formula; space group; case; functional; remark; surface energy per unit area [J m⁻²]; experiment
Ni₅Pd₂; C2/m; (100) surface plane, 12.5 Å thick film; MEAM (force field); -; 1.75; -
ordered Mg₀.₅Zn₀.₅Se; R3m; (112̄0) surface plane, 8.1 Å thick film; RPBE; -; 0.32; -
CaCd2As2; P-3m1; (11-20) surface, 8.7 Å film; GGA-PBE; doubtful: it includes the strain energy of another functional's geometry; 0.59; -
WZrN₂; P6̄m2; (112̄0) surface plane, 7.3 Å thick film; GGA-PBEsol; doubtful: it includes the strain energy of another functional's geometry; 1.23; -
AlSc₂N₃; I4/mmm; (110) surface plane, 11.0 Å thick film; MACE-MPA-0 (machine-learned potential); -; 0.99; -
ordered Sr₀.₂₅Ca₀.₇₅O; C2/m; (010) surface plane, 3.4 Å thick film; MACE-MPA-0+D3(BJ) (machine-learned potential); -; 1.38; -
GeSc₂SeTe₃; Imm2; (100) surface plane, 5.7 Å thick film; GGA-PBEsol; -; 0.23; -
WLi₄O₄; I4/m; (101) surface plane, 5.9 Å thick film; PET-OMat-S (machine-learned potential); -; 0.44; -
Al₃NPAs; P3m1; (112̄0) surface plane, 7.3 Å thick film; WC; doubtful: it includes the strain energy of another functional's geometry; 0.50; -
wurtzite CdS; P63mc; (10-10) surface, 10.7 Å film; GGA-PBEsol; -; 0.39; -
Pd; Fm-3m; (001) surface, 9.7 Å film; rVV10; doubtful: it includes the strain energy of another functional's geometry; 1.73; Pd (fcc, Fm-3m): mean surface energy 2.1 J/m²
ordered Ba₀.₅Ca₀.₅Ga₂P₂; P3̄m1; (112̄0) surface plane, 5.9 Å thick film; MACE-MPA-0 (machine-learned potential); -; 0.67; -
MoN; P63/mmc; (10-10) surface, 7.4 Å film; PET-OMAD-S (machine-learned potential); -; 1.91; -
MnP-type NiGe; -; (010) surface plane, 5.2 Å thick film; PET-OMAD-S (machine-learned potential); -; 1.65; -
NiFe; C2/m; (100) surface, 16.2 Å film; r²SCAN; doubtful: it includes the strain energy of another functional's geometry; 2.08; -
3R-CuLaO₂; -; (112̄0) surface plane, 7.6 Å thick film; GGA-PBEsol; -; 0.76; -
orthorhombic HfSrO₃; Pnma; (100) surface plane, 11.6 Å thick film; r²SCAN; -; 1.45; -
wurtzite ZnO; -; (101̄0) surface plane, 14.2 Å thick film; PBE+D4; doubtful: it includes the strain energy of another functional's geometry; 1.11; -
ordered Hf₀.₅Ti₀.₅Si; Pmn2₁; (100) surface plane, 3.7 Å thick film; GGA-PBE; -; 1.92; -
AlGaNP; P3m1; (112̄0) surface plane, 5.2 Å thick film; SevenNet-l3i5 (machine-learned potential); -; 0.58; -
Nb4CN; P21/m; (010) surface, 6.2 Å film; PET-OMAD-S (machine-learned potential); -; 2.86; -
zinc-blende CdTe; F-43m; (110) surface, 9.3 Å film; GGA-PBE; -; 0.20; -
Sn₂AuNi; P3̄m1; (112̄0) surface plane, 8.4 Å thick film; PET-OMat-S (machine-learned potential); -; 0.80; -
rock salt InAs; Fm3̄m; (001) surface plane, 8.5 Å thick film; GGA-PBEsol; -; 0.48; InAs (F-43m): surface energy 0.43 J/m² (single crystal, (110) face, indentation)
beta-AlGaO₃; -; (001) surface plane, 16.7 Å thick film; GGA-PBEsol; -; 1.32; -
Zn₂CaSb₂; P3̄m1; (112̄0) surface plane, 4.5 Å thick film; GGA-PBE; -; 0.39; -
CuLaSb₂; P4/nmm; (100) surface plane, 4.3 Å thick film; GGA-PBEsol; -; 0.89; -
Pt4Pd; C2/m; (100) surface, 4.0 Å film; r²SCAN; doubtful: it includes the strain energy of another functional's geometry; 2.00; -
Ge₆SiC; P3m1; (112̄0) surface plane, 5.7 Å thick film; LDA; doubtful: it includes the strain energy of another functional's geometry; 0.94; -
VO₂; Pnma; (010) surface plane, 5.7 Å thick film; GGA-PBEsol; -; 0.30; -
Al₃Ir; R3̄m; (112̄0) surface plane, 8.6 Å thick film; SevenNet-l3i5 (machine-learned potential); -; 1.18; -
PtPdNi2Si2; P3m1; (11-20) surface, 5.8 Å film; r²SCAN; doubtful: it includes the strain energy of another functional's geometry; 1.65; -